{"formula": "α-cristobalite SiO2(101) with 4.9 Si-H per nm²", "case": "etch step (*O)3SiH + HF(g) + NH3(g) → (*O)2SiHF + *OH + NH3(g) (HF breaking the Si-O back bond, with NH3 as the proton's relay), periodic slab with a lateral area of 1.63 nm²", "xc": "HSE06-D3(BJ)//r2SCAN+rVV10 with a CCSD(T) cluster correction", "remark": "r2SCAN+rVV10 missed its lab check on barriers; a higher saddle may lie on the way; the saddle covers only a later part of the step", "E(TS) − E(adsorbed reactants) [eV]": 0.63, "ETS (relative to separated reactants) [eV]": -0.17}
{"formula": "Br-terminated Si(001)-(2×1)", "case": "reaction H2(g) + Br* → H* + HBr(g) (exchange with a surface group; the two bonds swap partners) at a surface Si atom, 2.36 nm² slab cell", "xc": "RPBE//r2SCAN+rVV10", "remark": "not checked against measurements", "surface reaction barrier from the adsorbed reactant, E_act [eV]": 2.38, "TS energy vs. separated reactants [eV]": 2.39, "reverse reaction barrier relative to the adsorbed product state [eV]": 1.98}
{"formula": "otherwise clean Si(001)-2×1, with its top layer of Ge", "case": "reaction SiH2CH3* → SiH2* + CH3* (decomposition of an adsorbed fragment; the group's CH3 moves to a surface Ge atom that is two bonds from its site, and its Si atom bonds to a surface Ge atom that is two bonds from its site) at the two atoms of one dimer (Ge-SiH2CH3 and Ge-H), 2.36 nm² cell", "xc": "RPBE//r2SCAN+rVV10", "remark": "r2SCAN+rVV10 missed its lab check on barriers; a state with two lone dangling bonds may have a lower, spin-polarized form; a structure isn't fully relaxed", "reaction barrier [eV]": 1.88, "reverse activation energy [eV]": 1.31}